hydroxylated monoclinic HfO2(-111), with 2.3 terminal OH and 2.3 bridging OH per nm², reaction OH* + MeOH → OMe* + H2O (surface group's replacement), 1.31 nm² cell
functional: transition-state theory on r2SCAN+rVV10
remark: not checked against measurements; the barrier may be largely the molecule's release from another site; the products lie above the transition state
base-10 logarithm of the forward reaction rate constant (s⁻¹) from the adsorbed complex at 100 °C: 7.6
base-10 logarithm of the forward reaction rate constant (s⁻¹) from the adsorbed complex at 200 °C: 8.7
base-10 logarithm of the forward reaction rate constant (s⁻¹) from the adsorbed complex at 300 °C: 9.4
base-10 logarithm of the forward reaction rate constant (s⁻¹) from the adsorbed complex at 400 °C: 9.9

otherwise clean silicon(001)-2×1, strained by +3.0% in-plane, reaction SiH2Cl* → SiHCl* + H* (decomposition of an adsorbed fragment; the group's H moves to a surface Si atom that is three or more bonds from its site, and its Si atom bonds to a surface Si atom that is two bonds from its site) at the two atoms of one dimer (Si-SiH2Cl and Si-Cl), 2.51 nm² cell
functional: transition-state theory on HSE06-D3(BJ)//r2SCAN+rVV10
remark: r2SCAN+rVV10 missed its lab check on barriers; a bare dimer is flat rather than buckled in some state; a lower path may exist; on this stretched face a flat dimer may be lower; the reference surface relaxed to a lower form
log10(k/s⁻¹) at 400 °C: 1.8
log10(k/s⁻¹) at 600 °C: 4.4
log10(k/s⁻¹) at 800 °C: 6.0
log10(k/s⁻¹) at 1000 °C: 7.2

α-cristobalite SiO2(101) surface with 4.9 single silanol groups/nm², reaction O-H* + Si2Cl6 + H2O → O-Si(SiCl3)Cl2* + HCl + H2O (first ligand exchange; SiCl3 = trichlorosilyl), 1.63 nm² cell
functional: transition-state theory on r2SCAN+rVV10
remark: this method missed its lab check on barriers; the products lie above the transition state
base-10 logarithm of the forward reaction rate constant (s⁻¹) from the adsorbed complex at 100 °C: 4.1
base-10 logarithm of the forward reaction rate constant (s⁻¹) from the adsorbed complex at 200 °C: 5.5
base-10 logarithm of the forward reaction rate constant (s⁻¹) from the adsorbed complex at 300 °C: 6.4
base-10 logarithm of the forward reaction rate constant (s⁻¹) from the adsorbed complex at 400 °C: 7.0

hydroxylated wz-ZnO(0001) with 5.6 bridging OH per nm², reaction O-H* + O-Zn(OH)* → (O)2Zn* + H2O (condensation; following O-H* + ZnMe2 → O-ZnMe* + CH4 and then O-ZnMe* + H2O → O-Zn(OH)* + CH4; the grafted Zn is bonded to one O and one OH of the surface), 1.08 nm² cell
functional: transition-state theory on RPBE//r2SCAN+rVV10
remark: not checked against measurements; may be largely strain; the polar slab has an unscreened field; the products lie above the transition state
log10(k/s⁻¹) at 100 °C: -0.4
log10(k/s⁻¹) at 200 °C: 2.3
log10(k/s⁻¹) at 300 °C: 4.0
log10(k/s⁻¹) at 400 °C: 5.2

clean In2O3(111), bixbyite (D5_3) structure, ligand transfer O* + TaF5 → O-TaF4* + F*, which hands F to a top In atom (originally bonded to 5 O), 1.78 nm² cell
functional: transition-state theory on r2SCAN+rVV10
remark: not checked against measurements; a higher saddle may lie on the way; the barrier may be largely the molecule's release from another site; the ligand ends on another atom
log10 of the surface reaction rate constant in s⁻¹ at 150 °C, from the adsorbed state: -0.3
log10 of the surface reaction rate constant in s⁻¹ at 250 °C, from the adsorbed state: 2.4
log10 of the surface reaction rate constant in s⁻¹ at 350 °C, from the adsorbed state: 4.2

β-Si3N4(0001) (NH2: 6.0 nm⁻², NH: 6.0 nm⁻²), etch step (*N)2(*NH)Ti(NH2) + HF(g) + H2O(g) → (*N)2(*NH)TiF + H2O(g) + NH3(g) (HF replacing NH2, with H2O as the proton's relay; Ti in place of the reacting Si atom), 1.50 nm² cell
functional: transition-state theory on HSE06-D3(BJ)//r2SCAN+rVV10 with a CCSD(T) cluster correction
remark: r2SCAN+rVV10 missed its lab check on barriers; a higher saddle may lie on the way; a proton is already shared or passed in the adsorbed state
log10 k (k in s⁻¹, reaction from the adsorbed state, 25 °C): 6.2
log10 k (k in s⁻¹, reaction from the adsorbed state, 250 °C): 8.9
log10 k (k in s⁻¹, reaction from the adsorbed state, 600 °C): 10.4

GaF3(01-12) with a single extra GaF3 formula unit, ligand transfer F* + Hhfac → hfac* + HF, which hands hfac to the added Ga atom (originally bonded to 6 F), 2.01 nm² cell
functional: transition-state theory on rev-vdW-DF2//r2SCAN+rVV10
remark: r2SCAN+rVV10 missed its lab check on barriers; a bond has opened before the start, over an unknown barrier; a lower path may exist; a surface atom is also pulled from its site; the barrier may be largely the molecule's release from another site
log10 of the surface reaction rate constant in s⁻¹ at 150 °C, from the adsorbed state: 7.5
log10 of the surface reaction rate constant in s⁻¹ at 250 °C, from the adsorbed state: 8.7
log10 of the surface reaction rate constant in s⁻¹ at 350 °C, from the adsorbed state: 9.6

otherwise uncovered (110) surface of AlSb, reaction H* + H* → H2(g) (recombinative desorption) at two bonded surface atoms (Al-H and Sb-H), 1.61 nm² cell
functional: transition-state theory on ωB97M-V//r2SCAN+rVV10
remark: r2SCAN+rVV10 missed its lab check on barriers
log10(k/s⁻¹) at 400 °C: 3.8
log10(k/s⁻¹) at 550 °C: 5.5
log10(k/s⁻¹) at 700 °C: 6.6

ScF3(100) (5-fold-coordinated site), ligand transfer F* + BBr3 → Br* + BFBr2, which hands Br to a top Sc atom (originally bonded to 5 F), 1.62 nm² cell
functional: transition-state theory on r2SCAN+rVV10
remark: this method missed its lab check on barriers; a higher saddle may lie on the way; a lower path may exist; the products lie above the transition state; the saddle covers only a later part of the step
log10 of the surface reaction rate constant in s⁻¹ at 150 °C, from the adsorbed state: 9.7
log10 of the surface reaction rate constant in s⁻¹ at 250 °C, from the adsorbed state: 10.3
log10 of the surface reaction rate constant in s⁻¹ at 350 °C, from the adsorbed state: 10.7

clean W(110), reaction NMe2* → NMe* + CH3* (ligand's decomposition on a metal; following HNMe2 → NMe2* + H), 1.13 nm² cell
functional: transition-state theory on r2SCAN+rVV10
remark: not checked against measurements
log10(k/s⁻¹) at 100 °C: -3.7
log10(k/s⁻¹) at 200 °C: -0.1
log10(k/s⁻¹) at 300 °C: 2.3
log10(k/s⁻¹) at 400 °C: 4.0

clean GaP(110), reaction As (adatom) + P (top layer) → As (top layer) + P (adatom) (an adatom's exchange into the top layer), 1.25 nm² cell
functional: transition-state theory on rev-vdW-DF2//r2SCAN+rVV10
remark: not checked against measurements
log10(k/s⁻¹) at 400 °C: 6.2
log10(k/s⁻¹) at 550 °C: 7.4
log10(k/s⁻¹) at 700 °C: 8.2

clean (0001) surface of the α polymorph of Al2O3, reaction SiCl3* → SiCl2* + Cl* (further dissociation; following Si2Cl6 → SiCl3* + SiCl3*; the grafted Si is bonded to one O of the surface; SiCl3 = trichlorosilyl), 1.37 nm² cell
functional: transition-state theory on HSE06-D3(BJ)//r2SCAN+rVV10
remark: not checked against measurements
decadic logarithm of the kinetic constant in 1/s from the starting configuration of the reaction path at 100 °C: 11.0
decadic logarithm of the kinetic constant in 1/s from the starting configuration of the reaction path at 200 °C: 11.4
decadic logarithm of the kinetic constant in 1/s from the starting configuration of the reaction path at 300 °C: 11.6
decadic logarithm of the kinetic constant in 1/s from the starting configuration of the reaction path at 400 °C: 11.8

hydroxylated hexagonal La2O3(0001) with a surface OH concentration of 10.0 × 10¹⁴ cm⁻², reaction O-Ta(NMe2)4* + H2O → O-Ta(NMe2)3(OH)* + HNMe2 (co-reactant's ligand exchange; following O-H* + Ta(NMe2)5 → O-Ta(NMe2)4* + HNMe2; the grafted Ta is bonded to one O of the surface), 1.20 nm² cell
functional: transition-state theory on r2SCAN+rVV10
remark: this method missed its lab check on barriers; a higher saddle may lie on the way; the barrier may be largely the molecule's release from another site
log10 of the surface reaction rate constant in s⁻¹, starting from the adsorbed state, at 400 °C: 7.1

pristine TiN(100) surface, reaction WF5* → WF4* + F* (further dissociation; following WF6 → WF5* + F*; the grafted W is bonded to one N of the surface), 1.16 nm² cell
functional: transition-state theory on rev-vdW-DF2//r2SCAN+rVV10
remark: not checked against measurements; its electronic state is in doubt
log10(k/s⁻¹) at 100 °C: -4.4
log10(k/s⁻¹) at 200 °C: -0.7
log10(k/s⁻¹) at 300 °C: 1.6
log10(k/s⁻¹) at 400 °C: 3.3

hydroxylated rutile SnO2(110) (4.7 terminal OH nm⁻², 4.7 bridging OH nm⁻²), reaction O-InCl2* + H2O → O-InCl(OH)* + HCl (co-reactant's ligand exchange; following O-H* + InCl3 → O-InCl2* + HCl; the grafted In is bonded to one O and one OH of the surface), 1.29 nm² cell
functional: transition-state theory on r2SCAN+rVV10
remark: this method missed its lab check on barriers; sensitive to the slab's thickness; the products lie above the transition state
log10 of the surface reaction rate constant in s⁻¹, starting from the adsorbed state, at 400 °C: 4.9

amorphous Si2N2O surface with 1.7 NH2/nm², 3.4 OH/nm² and 3.4 NH/nm², etch step (*NH)(*O)SiF2 + H2O(g) → (*NH)SiF2(OH) + *OH (H2O breaking the Si-O back bond; once the site has reacted with 1 HF), at the Si that starts bonded to F at 1.58, F at 1.60, O at 1.62 and N at 1.68 Å, whose 1.62 Å bond breaks, 1.18 nm² cell
functional: transition-state theory on HSE06-D3(BJ)//r2SCAN+rVV10
remark: r2SCAN+rVV10 missed its lab check on barriers; a higher saddle may lie on the way; its edge-sharing tetrahedra may be unusually reactive; one patch of a glass that a learned potential made; one site of one small amorphous model; the surface is metastable, as it has a lower form
log10 k (k in s⁻¹, reaction from the adsorbed state, 25 °C): -17.9
log10 k (k in s⁻¹, reaction from the adsorbed state, 250 °C): -5.0
log10 k (k in s⁻¹, reaction from the adsorbed state, 600 °C): 1.8

LaF3(0001), ligand transfer F* + Al(CH3)2(OCH3) → OCH3* + AlF(CH3)2, which hands OCH3 to a top La atom (originally bonded to 9 F), 1.33 nm² cell
functional: transition-state theory on ωB97M-V//r2SCAN+rVV10
remark: r2SCAN+rVV10 missed its lab check on barriers; a higher saddle may lie on the way; a lower path may exist; other bonds change too; the products lie above the transition state
log10 of the surface reaction rate constant in s⁻¹ at 150 °C, from the adsorbed state: -3.2
log10 of the surface reaction rate constant in s⁻¹ at 250 °C, from the adsorbed state: -0.3
log10 of the surface reaction rate constant in s⁻¹ at 350 °C, from the adsorbed state: 1.7

otherwise uncovered (10-10) surface of InN, reaction OH* → O* + H* (decomposition of an adsorbed fragment; the group's H moves to a surface N atom that is three or more bonds from its site, and its O atom bonds to a surface In atom that is two bonds from its site) at two bonded surface atoms (In-OH and N-H), 1.61 nm² cell
functional: transition-state theory on rev-vdW-DF2//r2SCAN+rVV10
remark: r2SCAN+rVV10 missed its lab check on barriers
log10(k/s⁻¹) at 400 °C: 6.0
log10(k/s⁻¹) at 550 °C: 7.1
log10(k/s⁻¹) at 700 °C: 7.8

bare RuO2(110), etch step *OH + *OH → *O + H2O(g) (H2O forming from OH and a neighbouring OH; once the site has reacted with 2 HCl), 1.18 nm² cell
functional: transition-state theory on rev-vdW-DF2//r2SCAN+rVV10
remark: not checked against measurements; its electronic state is in doubt; r2SCAN+rVV10's magnetism here may be an artefact; the initial surface may have a lower form; the products lie above the transition state
log10(k/s⁻¹) for barrier crossing at 25 °C: -18.7
log10(k/s⁻¹) for barrier crossing at 250 °C: -4.7
log10(k/s⁻¹) for barrier crossing at 600 °C: 2.7

otherwise H-covered diamond(001)-2×1, reaction SiH3* → SiH2* + H* (decomposition of an adsorbed fragment; the group's H moves to a surface C atom that is bonded to its site) at the two atoms of one dimer (C-SiH3 and bare C), 1.01 nm² cell
functional: transition-state theory on rev-vdW-DF2//r2SCAN+rVV10
remark: r2SCAN+rVV10 missed its lab check on barriers
log10(k/s⁻¹) at 700 °C: 8.9
log10(k/s⁻¹) at 900 °C: 9.6
log10(k/s⁻¹) at 1100 °C: 10.0

otherwise bare Ge(001)-(2×1), reaction SiHCl2* → SiHCl* + Cl* (decomposition of an adsorbed fragment; the group's Cl moves to a surface Ge atom that is bonded to its site, and its Si atom bonds to a surface Ge atom that is bonded to its site) at neighbouring atoms of two dimers in one row (Ge-SiHCl2 and Ge-H), 2.56 nm² cell
functional: transition-state theory on r2SCAN+rVV10
remark: this method missed its lab check on barriers; a state with two lone dangling bonds may have a lower, spin-polarized form; the reference surface relaxed to a lower form
log10(k/s⁻¹) at 300 °C: 4.6
log10(k/s⁻¹) at 400 °C: 5.8
log10(k/s⁻¹) at 500 °C: 6.6

otherwise clean GaP(110), reaction SH* → S* + H* (decomposition of an adsorbed fragment; the group's H moves to a surface P atom that is three or more bonds from its site, and its S atom bonds to a surface Ga atom that is two bonds from its site) at two bonded surface atoms (Ga-SH and P-H), 1.25 nm² cell
functional: transition-state theory on r2SCAN+rVV10
remark: this method missed its lab check on barriers
log10 of the unimolecular rate constant in s⁻¹ from the start of the path, 400 °C: 6.5
log10 of the unimolecular rate constant in s⁻¹ from the start of the path, 550 °C: 7.5
log10 of the unimolecular rate constant in s⁻¹ from the start of the path, 700 °C: 8.1

hydroxylated anatase TiO2(001), with 4.7 terminal OH per nm², reaction OH* + H2O2 → OOH* + H2O (surface group's replacement), 1.28 nm² cell
functional: transition-state theory on rev-vdW-DF2//r2SCAN+rVV10
remark: not checked against measurements; a higher saddle may lie on the way; the products lie above the transition state
log10 of the surface reaction rate constant in s⁻¹, starting from the adsorbed state, at 300 °C: 7.4
log10 of the surface reaction rate constant in s⁻¹, starting from the adsorbed state, at 400 °C: 8.3

H-covered Si0.5Ge0.5(100) surface (2×1, 1 H on each dimer atom), etch step (*Ge)(*Si)Ge(OH)2 + H2O(g) + H2O(g) → (*Ge)Ge(OH)3 + *SiH + H2O(g) (H2O breaking the Ge-Si back bond, with a second H2O as the proton's relay; once the site has reacted with 1 H2O), at the Ge that starts bonded to O at 1.79, O at 1.80, Si at 2.40 and Ge at 2.44 Å, whose 2.40 Å bond breaks, 1.22 nm² cell
functional: transition-state theory on HSE06-D3(BJ)//r2SCAN+rVV10 with a ωB97M-V cluster correction
remark: r2SCAN+rVV10 missed its lab check on barriers; a lower path may exist; one random arrangement of the alloy
log10 k (k in s⁻¹, reaction from the adsorbed state, 25 °C): -27.1
log10 k (k in s⁻¹, reaction from the adsorbed state, 250 °C): -10.6
log10 k (k in s⁻¹, reaction from the adsorbed state, 600 °C): -1.9